DFT results

At the transition-state theory on r2SCAN+rVV10 level, the reaction [C2H5O]* + HfCl4 → Cl* + [C2H5O]HfCl3 at a full inhibitor layer of ethanol (bound by EtOH → C2H5O* + ½ H2; 5.9 per nm²), less one molecule per cell, on clean molybdenum (110) surface (1.54 nm² cell, gas at 10 Pa) (remark: not checked against measurements; the reference layer relaxed to a lower form; with estimated vibrations) shows an Arrhenius activation energy of the gaseous product's desorption step, 250 °C of 1.31 eV, a log10 of the frequency factor for desorption of the gaseous product in s⁻¹ at 250 °C of 18.9 and a lg(k_des/s⁻¹) for gaseous product desorption, T = 250 °C of 6.3.

According to PBEsol on rescaled r2SCAN geometries, B at a vacancy trap on the Al sublattice of cubic CoAl (cobalt aluminide) (Pm-3m, #221) (B next to 8 Co and 6 Al, including the vacancy's formation, B taken from α-rhombohedral B, removed Al referred to the pure element) (remark: not checked against measurements; run without spin, though r2SCAN would give the crystal moments) has a solution energy E_sol excluding zero-point energy of 1.92 eV.

At the r2SCAN meta-GGA level, missing oxygen atom in amorphous In-Ga-Zn oxide with In, Ga and Zn in the atomic ratio 2:1:2 (161-atom sample no. 4) (remark: a learned potential made the glass; not checked against measurements) shows an average site energy over all O sites, referenced to the lowest-energy configuration found, q = +2, local relaxation only of 1.72 eV and a σ(E) across all O sites, charge state +2, local relaxation only of 0.75 eV.

At the transition-state theory on optB88-vdW//r2SCAN+rVV10 level, the reaction O-[C6H12BO2]* + MoCl5 → O-MoCl4* + [C6H12BO2]Cl at a full inhibitor layer of pinacolborane (bound by HBpin + H* → BC6H12O2* + H2; 2.8 per nm²), less one molecule per cell, on amorphous SiO2 with 4.1×10¹⁴ OH/cm² (1.45 nm² cell, gas at 10 Pa) (remark: not checked against measurements; one patch of a glass that a learned potential made; the slab has a lower form; with estimated vibrations) shows a log10 of the forward rate constant from the adsorbed state (s⁻¹) at 400 °C of -1.4.

According to r2SCAN meta-GGA, a Ga atom (with a share of the trapped electrons; neighbours O at 1.83, 1.86 and 1.89 Å; nearest metal In at 2.63 Å; 3.99 Å from the defect) at interstitial H (charge -1; as a hydroxyl; nearest metals Ga at 2.2 Å, Ga at 2.3 Å, Ga at 2.6 Å, Zn at 2.7 Å and Ga at 2.8 Å) in a-InGaZnO4 model prepared by cooling at 270 K/ps (remark: such values missed their lab check; a learned potential made the glass; metals trap two of the electrons, and in HSE06 such forms are almost never as stable as charge +1; includes a lasting rearrangement of the glass; the sign means little, as η is near 1) has a ⁷¹Ga quadrupole coupling constant (C_Q) of 9.1 MHz and a quadrupole asymmetry parameter η of 0.96.

According to r2SCAN+rVV10, B-doped wurtzite Al0.67Sc0.33N with B on 8.33% of cation sites ((0001) film at 0% biaxial strain, one quasi-random Al28Sc16B4N48 cell, uniform polarization reversal through the layered hexagonal structure) has a spontaneous polarisation along c, taken as half the switched charge of 98.1 μC/cm², an average relative displacement of anions and cations on polarization reversal of 0.905 angstrom and an effective charge of an anion over its travel of -3.04 e.

According to BEEF-vdW on rev-vdW-DF2 geometries, an ordered monolayer of the phosphonic acid C12H27O3P (R-PO(OH)2 → RPO3H* + ½ H2, R = dodecyl) on bare Rh(111) substrate (4.6 molecules per nm², 2 per cell) (remark: not checked against measurements) has a monolayer formation energy per molecule from the uncoated substrate and the vapor (negative values favorable) of -1.70 eV and a bare-substrate work function of 5.36 eV.

At the r2SCAN meta-GGA level, Pd solute in tetragonal CuAl2 (copper dialuminide) (I4/mcm, #140) (rich limits set by the pure elements or spontaneous vacancies, ignoring other compounds) (remark: this method missed its lab check) shows an equilibrium activation energy for diffusion by the Al vacancy mechanism, relative to its most stable site (Cu-rich limit) of 2.02 eV and an activation energy for Al-vacancy-mediated diffusion at equilibrium under Al-rich conditions, referenced to the most stable site of 2.98 eV.

At the r2SCAN meta-GGA level, Sb on C's site in C (Fd-3m) (charge +1) (remark: such values missed their lab check) shows a mean initial-state C 1s binding energy shift of 4 atoms at 1.9 Å from the defect centre, relative to the pristine crystal of 0.38 eV and a mean initial-state C 1s binding energy shift of 12 atoms at 2.6 Å from the defect centre, relative to the pristine crystal of 1.05 eV.

According to r2SCAN+rVV10, a shorted Hf0.5Zr0.5O2 FeCAP (Pca21 phase, (001) orientation) with IrAl(110) on both sides (8 cation planes thick, ordered alloy, CsCl-type IrAl strained to fit the film, abrupt single-domain model, polarization counted from cubic fluorite, polarized from bottom to top, with one O vacancy in the outermost layer at the top interface, one per 79 Å², neutral cell) (remark: not checked against measurements) has an uncorrected vacancy formation energy referenced to O2 at 0 K of 3.92 eV, a ΔNe (Bader, defect to bottom electrode's own atoms) of 0.02 and a Bader electron transfer from the defect to the top electrode atoms of 0.90.

At the r2SCAN meta-GGA level, an O atom (bonded to 3 In; 2.46 Å from the defect) at interstitial H (charge -1; as a hydroxyl; nearest metals In at 2.6 Å, In at 2.7 Å, In at 2.7 Å, In at 3.2 Å and In at 3.2 Å) in In2O3 with an amorphous structure (remark: such values missed their lab check; a learned potential made the glass; it may ionize in a larger cell; metals trap two of the electrons, and in HSE06 such forms are almost never as stable as charge +1; includes a lasting rearrangement of the glass) shows a ¹⁷O C_Q of 2.71 MHz and a quadrupole asymmetry parameter η of 0.47.

At the PBE0-D3(BJ)//ωB97X-D3(BJ) level, the gas-phase ion-pair formation e⁻ + MoO2(acac) → MoO2⁺ + acac⁻ + e⁻ (acac: acetylacetonato) (remark: not checked against measurements) shows a reaction threshold energy from thermochemistry at 0 K of 11.17 eV.